Formula & Space group & Case & Method & Remark & Result \\
\hline
antiparallel HfSe2 homobilayer switching from AbC AcB to AbC BaC stacking by interlayer sliding & - & under 2 GPa of vertical compressive stress, atomic planes lettered upward, capitals mark anions & rev-vdW-DF2 & not checked against measurements; sensitive to the choice of valence shells & shear-type domain boundary energy (Frenkel-Kontorova) 0.890 eV/nm; tensile domain wall energy γDW from the Frenkel-Kontorova model 1.392 eV/nm; tensile domain wall width (Frenkel-Kontorova model) 5.01 nm \\
NEt3 adsorbed on amorphous Si2N2O with 1.7 NH2, 3.4 OH and 3.4 NH per nm² & - & intact molecule, surface coverage 0.85 nm^-2 & r2SCAN+rVV10 & not checked against measurements; one small patch, and a learned potential made the glass; the surface is metastable, as it has a lower form & adsorption energy E_ads (negative = exothermic) -0.86 eV \\
bare (111)-oriented copper surface & - & ordered monolayer of the carboxylic acid C12H25NO2 (R-COOH → RCOO* + ½ H2, R = 11-aminoundecyl), 3.64 × 10¹⁴ molecules/cm², 1 per cell & rev-vdW-DF2 & this kind of calculation missed its lab check & film thickness from the topmost atom of the uncoated substrate to the topmost atom of the monolayer, ignoring hydrogen 12.6 Å \\
one N atom replacing one O atom in amorphous In-Ga-Zn oxide (In:Ga:Zn atomic ratio 1:3:2) & - & O site with d(O–Ga) = 1.79 Å, d(O–Zn) = 1.94, 2.10 Å and d(O–In) = 2.41 Å in the defect-free cell, εF at CBM, μ = ½E(N2) and ½E(O2) & HISS & a learned potential made the glass; not checked against measurements, and a related check on crystals missed; a single hole may be bound too weakly; one site in one model & E_form, charge state 0 5.07 eV \\
amorphous oxide with a metal composition of In:Ga:Zn = 5:1:6 & - & O atom (bonded to 2 In and 2 Zn; 2.74 Å from the defect) at an O vacancy holding one H (charge -1; as H on metal; the missing O was bonded to 3 In; nearest metals In at 1.9 Å, In at 2.2 Å, In at 2.4 Å, In at 2.5 Å and Ga at 3.6 Å) & LAK on r2SCAN geometries & such values missed their lab check; a learned potential made the glass; it may ionize in a larger cell; metals trap two of the electrons, and in HSE06 such forms are almost never as stable as charge +1; includes a lasting rearrangement of the glass & ¹⁷O quadrupole coupling constant (C_Q) 1.06 MHz \\
pristine TiN(100) & - & (2,4-dimethylpentadienyl)(ethylcyclopentadienyl)ruthenium adsorbed on a full inhibitor layer of bis(dimethylamino)dimethylsilane (bound by SiMe2(NMe2)2 → SiC4H12N* + C2H6N*; 1.1 per nm²), less one molecule per cell,, cell footprint 1.78 nm² & r2SCAN+rVV10 & its electronic state is in doubt & closest H···Ti contact, H of the molecule to Ti of the surface 2.52 Å; precursor Ru height relative to the top of the undisturbed layer (highest heavy atom) 1.6 Å; Bader charge of the adsorbate -0.08 e \\
CH3CH(C)NC(CH3)N adsorbed on the Co(0001) surface & - & - & rev-vdW-DF2 & this method missed its lab check & formation energy w.r.t. CH4(g) + NH3(g) + H2(g) 4.85 eV \\
CH3O adsorbate on Ru/Si-terminated RuSi(110) in the CsCl structure & - & - & rev-vdW-DF2 & - & nearest-neighbour O_ads–Si_surf distance 1.67 Å; C–H bond distance in the adsorbate 1.10 Å; C–O bond distance in the adsorbate 1.43 Å \\
polar orthorhombic (Pca21) HfO2 with Zn on 9.38% of the cation sites and compensating vacancies on 4.69% of the O sites & - & cell and ions relaxed to zero stress, single Hf29Zn3O61 SQS cell, single-domain state, 1 along the long axis, 3 along P measured from the fluorite phase & r2SCAN+rVV10 & not checked against measurements & elastic constant C44 71 GPa; elastic constant C55 72 GPa; elastic constant C66 97 GPa \\
Au2ScAl & Fm-3m & (110) top surface, current along [1-10], single crystal with fully diffuse surfaces & r2SCAN + a Boltzmann size-effect model & not checked against measurements; its bulk resistivity comes from a calculation that missed its lab check; the phonons aren't converged; the lattice has imaginary phonons at 295 K in one or more functionals & film resistivity ρ at t = 5 nm, T = 295 K 56.4 micro-ohm cm; film resistivity ρ at t = 10 nm, T = 295 K 49.0 micro-ohm cm; film resistivity ρ at t = 20 nm, T = 295 K 45.5 micro-ohm cm \\
Ni on a Si site at the Σ5 (310)[001] symmetric tilt grain boundary of CaF2-type NiSi2 & - & one antisite atom per 0.92 nm² & DFT-PBEsol & not checked against measurements & E_seg at the most stable segregation site, relative to a substitutional site in bulk NiSi2 (negative if bound) 0.19 eV \\
gaseous RuHCl3 & - & name: trichlorohydridoruthenium & ωB97M-V//ωB97X-D3(BJ) & a ground state's spin is unsure & change in cation energy upon geometry optimization from the neutral structure (cation rearranges) -0.37 eV; energy change of the anion on relaxation from the neutral geometry -0.71 eV \\
substitutional Ge at a site 2.3 Å below the Pt(111) surface & - & - & rev-vdW-DF2 & this method missed its lab check on pure metals & substitution energy of Ge for Pt relative to bulk Ge and bulk Pt -1.00 eV; solute segregation energy (zero at the corresponding site 4.6 Å deep, negative where this site is more stable) -0.19 eV \\
hydroxylated β-Ga2O3(010), with 5.8 terminal OH and 5.8 bridging OH per nm², after replacing 5.8 OH per nm² by Cl & - & reaction OH(surface) + 1/2 Cl2(g) → Cl(surface) + 1/2 O2(g) + 1/2 H2(g), 1.37 nm² cell & r2SCAN+rVV10 & not checked against measurements & mean differential reaction energy over the range from zero to this coverage 1.15 eV \\
solid-phase Ga(C7H13N)Cl2H (with C7H13N given by the SMILES C1CN2CCC1CC2) & - & molecular crystal, space group Pbcm, 4 formula units per primitive cell & PBE0-D4//rev-vdW-DF2 & the same calculation in rev-vdW-DF2 missed its lab check on differences between like compounds & sublimation energy excluding zero-point and thermal contributions 106.6 kJ/mol; enthalpy of sublimation at 298 K 101.9 kJ/mol; static sublimation energy (D4 dispersion term only) 90.8 kJ/mol \\
lone nickel adatom on suspended monolayer 1H-MoTe2 with a molybdenum monovacancy & - & - & RPBE on r2SCAN+rVV10 geometries & not checked against measurements; assumes that the spin changes freely & out-of-plane migration barrier through the layer, starting at the deepest site 0.14 eV \\